Compound  Space group  Case  Theory  Remark  Result
Ba₂SnTiO₆  P4mm  -  GLLB-SC  doubtful  hole mass (harmonic mean over directions) 1.268 m_e
GeSi₃  Pmm2  pressure: 4 GPa  DFT (LDA)  doubtful: the gap is so narrow that the bands may be inverted  hole mass (harmonic mean over directions) 0.190 m_e
willemite-II Si3N4  I-43d  +3.38% shear strain between [001] and [110]  DFT (LDA)  doubtful  hole mass (harmonic mean over directions) 1.197 m_e
Zn4Te3S  Cm  -  AM05  -  hole mass (harmonic mean over directions) 0.235 m_e
TiSnS₄  P3m1  -  DFT-PBE  doubtful  hole mass (harmonic mean over directions) 0.243 m_e
GeSiO₄  C2  +1.5% [100] uniaxial strain, lateral dimensions fixed  DFT-PBE  doubtful  hole mass (harmonic mean over directions) 4.563 m_e
WMoO₄  P6̄m2  -  PBE+D3(BJ)  -  hole mass (harmonic mean over directions) 0.494 m_e
SrMg₂As₂  P3̄m1  -  DFT-PBE  -  hole mass (harmonic mean over directions) 0.247 m_e
Al₂PAs  P3m1  -  PBE+D3  -  hole mass (harmonic mean over directions) 0.350 m_e
GeSi3O8  P2/m  -  DFT-PBEsol  -  hole mass (harmonic mean over directions) 1.240 m_e
α-anhydrous magnesium sulfate  -  (001) biaxial strain, ε = -1%  LAK  doubtful  hole mass (harmonic mean over directions) 2.046 m_e
BiLiOS  P4/nmm  -  DFT (LDA)  -  hole mass (harmonic mean over directions) 0.856 m_e; shear modulus (Hill average) 43.29 GPa; Young's modulus (Hill average) 109.9 GPa; elastic constant C11 159.3 GPa; elastic constant C12 68.48 GPa